- Sc₂MnPtC (No. 123): r2SCAN λ_dip (reflectance) 490 nm, minimum reflectance of the dip 38 %
- Co₂GeO₃ (No. 2): r²SCAN+U C11 145 GPa, C12 37.5 GPa, C13 63.0 GPa, C22 76.8 GPa, C23 69.4 GPa, C33 170 GPa
- BaSr2Ge3O9 (P-1): r2SCAN 5p orbital population per Ba atom (occupied states) 5.9, occupied Ba 5p band center relative to the valence band maximum -10.39 eV, 4s orbital population per Ge atom (occupied states) 0.5, occupied Ge 4s band center relative to the valence band maximum -6.74 eV, 4p orbital population per Ge atom (occupied states) 1.0, occupied Ge 4p band center relative to the valence band maximum -3.62 eV
- Cu₂PS₃ (No. 44): r2SCAN (remark: metallic, and in good metals electrons carry most of the heat) ratio of bulk to shear moduli (K/G) 2.23, longitudinal speed of sound 5.58 km s⁻¹, transverse elastic wave velocity v_t 2.96 km s⁻¹, mean acoustic wave velocity 3.30 km s⁻¹, Debye temperature θ_D 380 K, minimum lattice thermal conductivity 0.95 W/(m K)